DFT results

Formula	Space group	Method	Remark	Largest spin moment on one atom [μB]
K2IrO4	C2/m, monoclinic	vdW-DF-cx	doubtful: differences from other cells or methods may come from unequal k-meshes, smearings or other settings	0.452